Neutral Cu on the Ta site (8-fold site) in Ta3Ru4Cu (space group Pmmm) (32-atom supercell) was studied in r²SCAN, where its mean outward shift of the defect site's first shell of neighbours equals 0.052 Å and its largest shift of a host atom equals 0.162 Å.
The (11-20) facet of BaAgZn2 (space group R3m) (t_film = 9.0 Å) was studied in r²SCAN, where its surface energy equals 0.7 J/m2.
Within MS1, Cl substituting for Se in Y2PdSe (space group R-3m) (1 in 7) (remark: doubtful: it includes the strain energy of another functional's geometry) is found to have a substitution energy of 0.3 eV.
Within MS-PBEl, FeNi4Al3 (space group Cmmm) (remark: not the ground state; doubtful: it includes the strain energy of another functional's geometry) is found to have an energy of formation of -0.5 eV/atom.
Within r²SCAN, scandium oxyorthosilicate (space group I4_1/amd) is found to have a mean electron mass of 0.79 m_e.
Cs2RuCl5Br (space group I4mm) was studied in WC, where its density of states within about 0.4 eV of the Fermi level equals 0.456 states/eV per atom, its spin polarisation near the Fermi level equals -90.88 % and its largest spin moment on one atom equals 1.399 μB.
Within r²SCAN, the (001) facet of Sc4FeGa (space group C2/c) (t_film = 10.6 Å) is found to have a density of states within about 0.2 eV of the Fermi level of 0.993 states/eV per atom.
Within HSE06, a 2D sheet of U4O8BrCl3 is found to have a net moment of 0.2 μB/atom.
Within r²SCAN, Na4Ag2PSb (space group Amm2) is found to have a computed widest gap near the Fermi level of 0.931 eV and a computed gap between filled and empty levels of 0.931 eV.
YPdBi2 (space group P4/nmm) was studied in r²SCAN, where its energy of formation equals -0.7 eV/atom.
Within HSE06, Li2MgZrSe2S2 (space group P2/m) is found to have a computed band gap of 1.4 eV.
The (110) facet of GdPtSi (space group I4_1md) (t_film = 4.3 Å) was studied in PBEsol+SOC, where its computed band gap equals 0.0 eV.
Within HSE06, neutral Pd on the Ta site in Ta2Pd9Te (space group P4/mmm) (24-atom supercell) (remark: doubtful) is found to have a density of states within about 0.4 eV of the Fermi level of 0.292 states/eV per atom.
Within LDA, the (110) facet of WPt2Ge3 (space group Pmc2_1) (t_film = 10.1 Å) is found to have a work function of 5.0 eV.
A neutral Pt vacancy defect in MgWPt2 (space group P4/mmm) (32-atom host supercell, chemical potentials taken from the elemental phases) was studied in MS0 (remark: doubtful: it includes the strain energy of another functional's geometry), where its defect formation energy equals 3.3 eV.
TaRh2Zn (space group I4/mmm) was studied in r²SCAN, where its lattice constant a equals 4.094 Å and its lattice constant c equals 6.924 Å.
Within HSE06, Co5GaB2 (space group Immm) (remark: doubtful: it relaxed to a cell whose proportions differ from the given one's by over 8%) is found to have a density of states within about 0.4 eV of the Fermi level of 0.179 states/eV per atom, a spin polarisation near the Fermi level of 3.75 % and a largest spin moment on one atom of 2.169 μB.
Within r²SCAN, neutral C in an interstitial position in Ir5Co4 (space group I4/mmm) (27-atom host supercell, chemical potentials taken from the elemental phases) (remark: not the ground state) is found to have a defect formation energy of 1.0 eV.
Lu on the In site in Pd3In (space group Pm-3m) (1 out of 8) was studied in r2SCAN+SOC, where its density of states within about 0.4 eV of the Fermi level equals 0.678 states/eV per atom.
Within HISS, the (010) surface of TlInTiF6 (space group Cm) (6.0 Å film) is found to have a computed smallest direct gap of 3.955 eV.
The (001) facet of silver nickelate (space group C2/c) (t_film = 7.4 Å) was studied in LDA, where its net moment equals 0.2 μB/atom.
The (001) facet of LaNiAu2 (space group Cmcm) (t_film = 15.0 Å) was studied in HSE06, where its work function equals 4.2 eV.
Within HSE06, Zn on the Au site (next to 7 In and 1 Sb) in Au3In4Sb2 (space group P3m1) (1 out of 12) is found to have a density of states within about 0.4 eV of the Fermi level of 0.294 states/eV per atom.
Within HSE06, Cr on the Fe site (13-fold site) in ε-Fe5Al8 (1 out of 10) (remark: doubtful) is found to have a net spin moment of the cell of 24.05 μB.
TiSn2S6 (space group P-31m) was studied in LDA (remark: doubtful: it relaxed to a cell whose proportions differ from the given one's by over 8%), where its lowest optical phonon at the zone centre (negative if imaginary) equals -65.13 cm⁻¹.
The (101) facet of BaMn2Bi2 (space group I4/mmm) (t_film = 12.9 Å) was studied in HSEsol (remark: not the ground state), where its computed band gap equals 0.0 eV.
Within HSE06, neutral Ar in an interstitial position in AuAsTe (space group P-1) (30-atom supercell) is found to have a density of states within about 0.4 eV of the Fermi level of 0.275 states/eV per atom.
A neutral Ge vacancy defect in Ba2CuGeSi2 (space group Fmmm) (24-atom host supercell, chemical potentials taken from the elemental phases) was studied in PET-OMAD-S (machine-learned potential), where its defect formation energy equals 2.2 eV.
A (11-20) thin film of TiMoC (thickness ≈ 8 Å, Hf substituted for the outermost Ti) was studied in GGA-PBEsol, where its mean distance to the nearest neighbour equals 2.056 Å, its height between the outermost atoms equals 6.451 Å and its distance from a replaced site to the nearest atom of the rest of the film equals 2.134 Å.
The (110) facet of Sc3Co2Pd (space group P4/mmm) (t_film = 8.9 Å) was studied in GGA-PBEsol, where its surface energy equals 1.7 J/m2.
Sr2MgBi2 (space group Cmc21) was studied in PET-MAD-S 1.6 (machine-learned potential), where its lowest optical phonon at the zone centre (negative if imaginary) equals 46.64 cm⁻¹.
Within GGA-PBEsol, Pb on the Ta site (next to 6 C) in TaNbCN (space group P3m1) (1 out of 12) is found to have a density of states within about 0.4 eV of the Fermi level of 0.371 states/eV per atom.